Computed values

Calculations on RhPtSn (Pnma) (element: Sn) with PBEsol, harmonic yield a single-axis r.m.s. vibration amplitude of tin at 298 K calculated with the PBEsol functional of 0.081 angstrom.